Task: estimate the PBEsol + Kubo-Greenwood result for randomly placed Ni atoms on Al sites in Ni3Al [Pm-3m] (5.8 per 100 lattice sites, or 23% of the Al sites, begun with parallel moments, atoms at rest, averaged over directions) (remark: the extrapolation to zero broadening is over 20% unsure; spin-orbit coupling, which is left out, would probably raise it; functionals differ widely on it; any ferromagnetism of this host is weak, and may not be real).
Answer: residual resistivity of one spin channel alone (spin parallel to the starting moments) 74 μΩ cm and residual resistivity of one spin channel alone (spin antiparallel to the starting moments) 85 μΩ cm